Calculations on monoclinic Rb2Ba2GaBi3 in Pm, #6 with r²SCAN yield a D_calc of 5.40 g cm⁻³, a ΔE vs. competing phases of 62 meV per atom, a cohesive energy per atom of 2.61 eV per atom and a total DOS at the Fermi energy of 0.04 per eV per atom.
Calculations on tetragonal LiZn2AlSe4 in I-42m, #121 with r²SCAN+rVV10 yield a volume of 23 Å^3/atom.
With r²SCAN0, we obtain for monoclinic LiBeCl3 in C2/m, #12 a ΔE_f of -1.8 eV per atom.
Calculations on orthorhombic LiScVO4 in Imma, #74 with r²SCAN+U yield a volume of 11 Å^3/atom.
Calculations on tetragonal NaMn2CuAs2 in I41md, #109 with r²SCAN yield a max. atomic moment of 3.95 Bohr magnetons, a magnetization of 0.00 T and a min(E_non-FM) − E_FM of -425.1 meV per magnetic atom.
With r²SCAN+rVV10, we obtain for triclinic NaI·2H2O in P-1, #2 a calculated E_g^dir of 4.31 eV.
Calculations on monoclinic RbNaTi2O5 in Cm, #8 with r²SCAN+rVV10 yield a rigidity modulus of 27 GPa and a Young modulus of 71 GPa.
Calculations on tetragonal Fe2Be2Si in I4/mmm, #139 (no spin) with r²SCAN yield a bulk modulus B_0 of 210 GPa.
With r²SCAN, we obtain for monoclinic ordered Sr0.5Ca0.5SiN2 in P21, #4 a ΔE_f of -1.4 eV per atom.
Calculations on monoclinic AlCrVO7 in P21/c, #14 with r²SCAN yield a volume of 12 Å^3/atom.
Calculations on monoclinic GaI2Br in C2/m, #12 with optB86b-vdW yield an E_latt of 139.9 kJ/mol.
Calculations on monoclinic WCo3B4 in Pm, #6 with r²SCAN yield a calculated band-gap energy of 0.0 eV.
Calculations on Ba2AgO2Cl in P-6m2 with r²SCAN yield a r2SCAN electronic dielectric constant of 3.51.
Calculations on orthorhombic K2PtTe2 in Immm, #71 with HSE06 yield a calculated E_g^dir of 2.18 eV.
With PBE, we obtain for rhombohedral MnHf(BO3)2 in R-3, #148 a max. atomic moment of 4.25 Bohr magnetons, a magnetization of 0.00 T and a min(E_non-FM) − E_FM of -3 meV per magnetic atom.
Calculations on triclinic (POCl3)(Cl2) in P-1, #2 with r²SCAN+D4 yield a ΔE_f of -0.9 eV per atom.